Calculated properties

According to r²SCAN, the (100) surface of Y2Pd2Cu3 in C2/m (8.9 Å film) has a DOS within ~0.2 eV of E<sub>F</sub> of 0.502 states/eV per atom.